Calculated properties

r²SCAN gives a Ga atom (bonded to 5 O; 3.27 Å from the defect) at an O vacancy with one H 2.6 Å away (charge -1; as H on metal; the missing O was bonded to 3 In; the metals nearest to the vacant site are In at 1.9 Å, In at 2.2 Å, In at 2.3 Å, In at 2.9 Å and Zn at 3.2 Å) in In-Ga-Zn oxide (amorphous, 10:1:1 metal atomic ratio) (remark: not checked against measurements; a learned potential made the glass; it may ionize in a larger cell; metals trap two of the electrons, and in HSE06 such forms are almost never as stable as charge +1; without the cell's charged background, about 0.2 eV higher per unit of positive charge; with the core hole its sign may differ) an initial-state Ga 1s binding energy relative to the average for gallium in the defect-free film of -0.06 eV and a defect-induced initial-state shift in the Ga 1s binding energy of the same atom of -0.06 eV.
LAK on r2SCAN geometries predicts that an O atom (bonded to 2 In and 1 Ga; 2.90 Å from the defect) at an O vacancy holding two H (charge +2; as one H on metal and a hydroxyl; the missing O was bonded to 2 In and 2 Zn; nearest metals In at 2.1 Å, In at 2.1 Å, Zn at 2.2 Å, Zn at 2.5 Å and Ga at 3.4 Å) in amorphous InGaZnO4 (cooled at 3 K/ps) (remark: such values missed their lab check; a learned potential made the glass) has a ¹⁷O quadrupole coupling constant (C_Q) of 4.68 MHz.
r2SCAN with half a core hole predicts that a hydroxyl's O at interstitial H (charge +1) in amorphous In-Ga oxide (In:Ga = 1:2) (remark: such values missed their lab check; a learned potential made the glass; some sites aren't minima in HSE06; some sites include a lasting rearrangement of the glass) has an O K-edge XAS onset energy averaged over 32 sites (at a cross section of 0.25 Mb, broadened by 1 eV, aligned to the experimental ZnO peak) of 533.87 eV, a lowest O K-edge XAS onset energy among 32 sites (at a cross section of 0.25 Mb, broadened by 1 eV, aligned to the experimental ZnO peak) of 532.96 eV, an O K-edge onset (σ = 0.25 Mb, 1 eV broadening, calibrated to expt. ZnO peak, max. of 32 sites) of 534.88 eV, a standard deviation (1σ) of the O K-edge absorption onset over 32 sites of 0.58 eV, a ⟨E_onset⟩ of the O K edge (mean of 7 sites coordinated to 2 Ga, σ_abs = 0.25 Mb, broadening 1 eV, aligned to exp. ZnO peak) of 534.58 eV and an O K-edge XANES onset at 0.25 Mb (mean of the 7 sites with 2 In and 1 Ga nearest neighbours, broadened by 1 eV, energy scale aligned to the measured ZnO peak) of 533.50 eV.
rev-vdW-DF2 gives BH2OC(CF3)(CHC(CF3)(O))(ads) on Rh(100) (remark: a lower, chelated state may have been missed; some starts fell apart, so it may be short-lived) a length of the longest O-C bond within the adsorbed species of 1.41 angstrom, a length of the longest C-C bond within the adsorbed species of 1.55 angstrom and a length of the longest C-F bond within the adsorbed species of 1.36 angstrom.
r²SCAN gives an unsupported nanowire of diameter 1.02 nm with its axis along [10-10], made of Ti in P63/mmc (24 atoms per repeat, 300 K, current along the wire, by projection on atomic spheres) (remark: magnetic here, unlike the bulk, perhaps spuriously; a lower magnetic state may have been missed) a relative contribution of under-coordinated atoms to the ballistic conductance of 79.0 %.
HSE06 ΔSCF on r2SCAN geometries predicts that a Zn atom (with a share of the trapped electrons; neighbours O at 2.03 and 2.05 Å; nearest metal Zn at 2.64 Å; 2.63 Å from the defect) at interstitial H (charge -1; as a hydroxyl; nearest metals Zn at 2.4 Å, Zn at 2.6 Å, Zn at 2.6 Å, Zn at 2.6 Å and Zn at 2.7 Å) in amorphous GaZnO_x (Ga/Zn = 1/2) (remark: not checked against measurements; a learned potential made the glass; metals trap two of the electrons, and in HSE06 such forms are almost never as stable as charge +1; includes a lasting rearrangement of the glass; without the cell's charged background, about 0.2 eV higher per unit of positive charge) has a ΔBE(Zn 2p) relative to the Zn mean in the defect-free film of 0.30 eV.
r²SCAN predicts that the H_i–Ge_Si complex in beta-Si3N4 in P63/m (net spin 0 μB at charge +1 and 1 μB at charge 0) (remark: it has rearranged away from the named sites; one charge is never the lowest (negative U)) has a mass-weighted lattice relaxation ΔQ between the +1 and 0 charge states of 11.63 amu^½ Å and a max. atomic displacement, +1/0 of 1.45 angstrom.
PBEsol on r2SCAN geometries gives vacancy-assisted Ca migration in TiN in Fm-3m (on Ti's site, paired with a vacancy of Ti) (remark: not checked against measurements) an Eb(solute–vacancy), with Eb > 0 for attraction of 0.02 eV.